Mg3LaY2Ir3 (space group Amm2), (010) surface, 12.5 Å film by r²SCAN -> average nearest-neighbor distance 2.757 Å, film thickness t from the outermost nuclear positions 11.20 Å, shortest nearest-neighbor distance 2.659 Å
SrHg₂In₂ (space group I4/mmm), (1 0 0) surface, 4.6 Å slab by r²SCAN -> average nearest-neighbor distance 3.035 Å, film thickness t from the outermost nuclear positions 3.039 Å, shortest nearest-neighbor distance 2.948 Å
IrCo₂ (space group P6̄m2), (112̄0) surface, 5.2 Å slab by GGA-PBEsol (remark: not the ground state) -> average nearest-neighbor distance 2.394 Å, film thickness t from the outermost nuclear positions 3.748 Å, shortest nearest-neighbor distance 2.307 Å
CuZrF₆ (space group C2/m), (0 0 1) surface, 12.4 Å slab by r²SCAN -> average nearest-neighbor distance 1.927 Å, film thickness t from the outermost nuclear positions 12.10 Å, shortest nearest-neighbor distance 1.895 Å
Te₂SeO₇ (space group Pmn2₁), free-standing 2D crystal, layer count 1 by r2SCAN+D3(BJ) -> average nearest-neighbor distance 1.778 Å, thickness t measured between outermost atomic centres 9.536 Å, lattice parameter a 4.758 Å, unit-cell parameter b 8.439 Å
ordered Sn₀.₄Si₀.₂Ge₀.₄ (space group C2/m), (0 1 0) surface, 5.7 Å slab by r²SCAN -> average nearest-neighbor distance 2.682 Å, film thickness t from the outermost nuclear positions 4.446 Å, shortest nearest-neighbor distance 2.554 Å
Pt3TeS4Se (space group R3), sheet, 1 layer by HSE06+D3 -> average nearest-neighbor distance 2.413 Å, thickness t measured between outermost atomic centres 2.725 Å, lattice parameter a 6.245 Å
PbSbO2I (space group P21/m), (110) surface, 11.0 Å film by GGA-PBEsol -> average nearest-neighbor distance 2.288 Å, film thickness t from the outermost nuclear positions 10.85 Å, shortest nearest-neighbor distance 1.954 Å